Ru(0001) + (2×2)-O_hcp at θ = 1/4, inhibitor layer of (dimethylamino)trimethylsilane (bound by SiMe3(NMe2) → SiC3H9* + C2H6N*), 1.76 nm² cell by optB88-vdW//r2SCAN+rVV10 (remark: r2SCAN+rVV10 missed its lab check on layers' densities and losses) -> reaction energy per added molecule from 0 to 0.6 per nm² -2.05 eV, reaction energy per added molecule from 0.6 to 1.1 per nm² -1.98 eV, reaction energy per added molecule from 1.1 to 1.7 per nm² -1.07 eV
amorphous InGaZnO$_4$ with a low mass density of 5.24 g cm⁻³, Ga atom (neighbours O at 1.82, 1.86 and 1.94 Å; nearest metal Zn at 2.83 Å; 1.87 Å from the defect) with the most spin in its sphere at an O vacancy (charge +1; the missing O was bonded to 1 Ga and 2 Zn; nearest metals Ga at 1.9 Å, Zn at 2.3 Å, Zn at 2.3 Å, Zn at 3.1 Å and In at 3.7 Å) by r2SCAN meta-GGA (remark: a learned potential made the glass; this form is never the stable one in HSE06) -> local s spin magnetization inside the PAW sphere 0.142 electrons, p contribution to the atom's net spin in its projector augmented-wave (PAW) sphere 0.117 electrons, n$_d$↑ − n$_d$↓ in the atom's PAW sphere 0.003 electrons